Compound, System, Theory, Remark, Nearest-neighbour Ru_ads–Al_surf distance [Å], Minimum Ru(ads)-Ru(surf) bond distance [Å], Nearest-neighbour F_ads–Al_surf distance [Å], d_max(Ru-F) within the adsorbate [Å]
RuF4/Al-terminated RuAl(100) with an F precoverage of 11.2 nm⁻², lateral cell area: 1.07 nm², rev-vdW-DF2, "the surface itself rearranges; the layer rearranges into a higher form than its reference, and a lower one may exist", 2.62, 2.92, 1.78, 2.07